Computed values

formula; space group; case; functional; average DOS within approximately ±0.2 eV of the Fermi level [states/eV per atom]
Al₂ScZr₃; P-4m2, #115; on the lattice of ScZr3Sn2; MS0; 0.757